Computed values

magnesium at the Σ9 (114)[1-10] symmetric tilt grain boundary in fcc copper, replacing Cu at the most compressed boundary site, coverage of one solute atom per 1.08 nm²
functional: DFT-r2SCAN
remark: this method missed its lab check
dopant or impurity segregation energy, bulk Cu substitutional site as zero (negative if trapped): 0.10 eV